Simulation summary

WSe<sub>2</sub>, Se PKA, 2H stacking, 3 W nearest neighbours, 0 K, 168-atom cell with r2SCAN+rVV10 lattice parameters, initial velocity roughly 3° from [11-20], at 47° to a bond, line of flight passing 0.2 Å from the Se atom 3.3 Å ahead, individual trajectory for a 29.7 eV recoil
functional: r²SCAN molecular dynamics
residual Se vacancy count: 1
residual W vacancy count: 0.00
final N<sub>int</sub> + N<sub>off</sub>-site + N<sub>antisite</sub>: 1
number of same-species replacements: 2
final PKA distance d<sub>final</sub> from its starting site: 3.2 Å